First-principles data

We ran DFT-r2SCAN on CaVTeO6 (space group P-31c, No. 163) and found that its density-of-states mass of conduction electrons is 9.1 m_e, its effective DOS Nc (T = 300 K) is 6.9e+20 cm⁻³, its energy difference from the first conduction band to the next with the same spin is 0.00 eV, its effective mass of holes is 16 m_e, its valence-band density-of-states effective mass is 11 m_e and its effective density of states for holes at T = 300 K is 9.2e+20 cm⁻³.
We ran r²SCAN+rVV10 on Ag2CuTeSe4 (space group I-4, No. 82) and found that its intraband plasma frequency is 1.87 eV, its Fermi velocity vF (rms) is 2.48 ×10⁵ m/s, its ρλ is 37.8 ×10⁻¹⁶ Ω m², its ħω_p,min is 1.54 eV, its largest principal value of ωp is 2.01 eV and its product of bulk resistivity and mean free path (ρ0λ) along the optimal axis is 31.2 ×10⁻¹⁶ Ω m².